Within r²SCAN, InPd3Nb12 [Pmmm, no. 47] is found to have an E_form of -0.13 eV atom⁻¹. Within r²SCAN+rVV10, C18H18Eu2N2O22 [P-1, no. 2] is found to have an E_form of -1.00 eV atom⁻¹. NiMoZr4 [F-43m, no. 216] was studied in r²SCAN, where its E_form equals -0.19 eV atom⁻¹. When CoSO4 (phase not stated) is measured, the formation enthalpy is -212 kcal/mol (298 K). CoSO4 [F-43m] was studied in r²SCAN+U, where its E_form equals -1.42 eV atom⁻¹. NpAg2Rb2Te4 [C2/m, no. 12] was studied in r²SCAN+rVV10, where its E_form equals -0.94 eV atom⁻¹. As measured, SiS2 (Ibam) has a formation enthalpy of -250.6 kJ/mol, or -0.8658 eV/atom (298 K). Within r²SCAN, silicon disulfide [I212121, no. 24] is found to have an E_form of -0.70 eV atom⁻¹. Pt3IrNb12 [Pmmm, no. 47] was studied in r²SCAN, where its E_form equals -0.47 eV atom⁻¹. Within r²SCAN+rVV10, UAc2Sr3P6 [C2/m, no. 12] is found to have an E_form of -1.40 eV atom⁻¹. Within r²SCAN, Rh3Sc2Y [P4/mmm, no. 123] is found to have an E_form of -0.98 eV atom⁻¹. Sn4CuCa [Cmcm, no. 63] was studied in r²SCAN, where its E_form equals -0.19 eV atom⁻¹. Within r²SCAN, KBC3F5 [P21/c, no. 14] is found to have an E_form of -1.85 eV atom⁻¹. Within r²SCAN+U, NiAgYF6 [P-31c, no. 163] is found to have an E_form of -2.92 eV atom⁻¹.